Formula & Symmetry & Case & Theory & Remark & Result \\
\hline
silicon & - & Hf$_{\mathrm{i}}$ migration, path: the lowest for long-range travel, charge 0 & HSE06 hybrid DFT & a change of spin could lower the barrier; the same calculation in r2SCAN missed its lab check & migration volume (positive if pressure raises the barrier) 11.0 Å^3; dE_m/dε for in-plane biaxial strain, (001) plane (ε > 0 in tension, min. over orientations) -100 meV/%; highest slope of migration energy vs. tensile biaxial strain in the (001) plane among hop orientations -55 meV/%; minimum strain derivative of the migration barrier over orientations, uniaxial stress along [110] (tensile strain positive) -120 meV/%; (∂E$_m$/∂ε)_max over orientations, uniaxial stress along [110], tension positive 27 meV/% \\
gas-phase dissociative ionization e⁻ + Mn(MeCp) → Mn + MeCp⁺ + 2 e⁻ & - & - & ωB97M-V//ωB97X-D3(BJ) & not checked against measurements; unsure, as CCSD(T) disagrees; a ground state's spin is unsure & thermodynamic threshold energy at 0 K 10.07 eV \\
gas-phase ion-pair formation e⁻ + GaH3(py) → GaH3⁻ + pyridine⁺ + e⁻ & - & py: pyridine & PBE0-D3(BJ)//ωB97X-D3(BJ) & not checked against measurements & thermodynamic threshold energy at 0 K 9.54 eV \\
gaseous YCl2(NCO) & - & name: dichloro(isocyanato)yttrium & ωB97M-V without VV10//ωB97X-D3(BJ) & - & permanent electric dipole moment 0.72 D \\
adsorbed Ta(HBr)N species on the N-terminated (10-11) facet of ε-phase TaN & - & - & rev-vdW-DF2 & this method missed its lab check & E$_f$ (vs. Ta(s), HBr(g), NH$_3$(g), H$_2$(g)) -1.03 eV \\
monoclinic hafnia & P2$_1$/c, #14 & N interstitial defect, spin state with total moment 0 μB for defect charge +3 and 1 μB for defect charge +2 & DD-r2SCAN & the host also self-traps holes; such barriers missed their lab check, and real ones can be far lower & classical barrier for hole capture at charge state +2 (configuration-coordinate diagram) 0.00 eV; Marcus activation energy for hole capture by the defect in charge state +2 0.01 eV \\
the aqueous cleavage of the Si-O bond of Si(OH)3-OGa(OH)2(H2O) (a cluster model of a silicate of Ga) by HF with H3O⁺ & - & 3 further explicit waters, etchant at 1 mol/L, its parts already together, associative path & ωB97M-V/C-PCM//B3LYP-D4 & this method missed its lab check; the metal has fewer neighbors than in many solids, so may react far more easily than its film; the metal may hold too few waters; forms with a further bridge, which can be much lower, were left out & Gibbs free energy of activation ΔG‡ at 25 °C for the greatest climb from the reactants or any previously reached minimum 59.4 kJ/mol; log10 of the Eyring rate constant per bond (s⁻¹) at 25 °C and 1 M preassociated etchant 2.4 \\
reaction MoO(EtCp)* → Mo(EtCp)* + O* on Mo(110) & - & - & RPBE//rev-vdW-DF2 & this method puts whole depositions too far uphill & reaction energy for separately adsorbed reactants and products 0.25 eV \\
fluorinated wurtzite ZnO(10-10), with 11.9 F per nm² & - & reaction Zn(acac)* + F* → Zn vacancy + ZnF(acac)(g) at a top Zn atom (originally bonded to 4 F and 1 O), 1.34 nm² cell & rev-vdW-DF2//r2SCAN+rVV10 & not checked against measurements; the surface is metastable, as it has a lower form & E$_{des}$ of the etch product 2.31 eV \\
individual Ru adatom on the (0001) face of ruthenium & - & - & r2SCAN+rVV10 & this method missed its lab check on barriers; functionals disagree on its spin & surface migration energy by the hopping mechanism, easiest direction 0.437 eV \\
methylated amorphous SiO2 (a model of SiOCH), with 2.8 Si-CH3 and 1.4 OH per nm² & - & bis(ethylcyclopentadienyl)ruthenium adsorbed, 1.45 nm² cell & transition-state theory on rev-vdW-DF2//r2SCAN+rVV10 & not checked against measurements; one patch of a glass that a learned potential made; the slab may have a lower form & Arrhenius E$_a$ for molecular desorption at 250 °C 0.66 eV; log10[k$_{des}$,mol (s⁻¹)] at 150 °C 9.3; log10[k$_{des}$,mol (s⁻¹)] at 250 °C 10.9; log10[k$_{des}$,mol (s⁻¹)] at 350 °C 11.9; log10[k$_{des}$,mol (s⁻¹)] at 450 °C 12.6 \\
zinc-blende AlAs & F-43m & La on Al's site, with the pure elements as reservoirs & rev-vdW-DF2 with HSE06 band edges & not converged with the cell's size; not checked against measurements & E$_{form}$ (E$_F$ at midgap) 0.50 eV; ground-state defect charge for E$_F$ − E$_V$ = E$_g$/2 0.00 e \\